ordered In₀.₆₂₅Al₀.₁₂₅Ga₀.₂₅P₀.₃₇₅Sb₀.₆₂₅ (Pm); r2SCAN0 (remark: doubtful: it includes the strain energy of another functional's geometry); enthalpy of mixing ΔH_mix from the Pm end members In₅Ga₃P₃Sb₅ and In₅Al₃P₃Sb₅ -4.990 meV per atom